Computed values

HSE06 gives B2 ruthenium aluminide a DOS near E_F (about ±0.4 eV) of 0.607 states/eV per atom.
r2SCAN gives the (100) surface of HgSe (space group Pmmn) (8.7 Å film) an ionization potential (IP) of 5.67 eV. Experimentally, HgSe (F-43m) has an ionisation energy of 5.8 eV (photoelectric threshold).